Computed values

crystal & symmetry & method & result \\
\hline
Y$_{2}$Ir$_{2}$Al & C2/c, monoclinic & r²SCAN & reflectance trough wavelength 540 nm; reflectivity at the dip wavelength 43 % \\
Ba3Pd4As4 & C2/m & r²SCAN & formation energy per atom -0.96 eV/atom \\
Na3CeAc2S6 & C2/m & HSE06 & calculated minimum direct band gap 3.12 eV \\
Sc$_{4}$AuAsTe$_{2}$ & P2/m, monoclinic & r²SCAN & shortest Sc–As distance 2.73 Å; shortest Sc–Au distance 2.76 Å; shortest Sc–Te distance 2.96 Å \\